| formula | symmetry | method | result |
|---|---|---|---|
| Mo3Al2Si4 | C2 | r²SCAN | shear modulus 147 GPa; Young's modulus 355 GPa |
| Mn5V4O12 | C2/c | r2SCAN+U, with HSE06's ε∞ | highest vibration at Γ, with the longitudinal shift 723 cm⁻¹; static birefringence 0.841 |